First-principles data

Formula  Symmetry  System  Method  Surface energy σ [J m⁻²]
La$_2$NpO$_6$  C2/m  (201) surface  r²SCAN  0.8
V$_2$Ru$_3$Be  P4/mmm  (001) surface  r²SCAN  2.7
Ti2P  P-62m  (20-21) surface  r²SCAN  2.0
Mg$_8$Hg$_3$CdS$_{12}$  P1  (001) surface  r²SCAN  0.5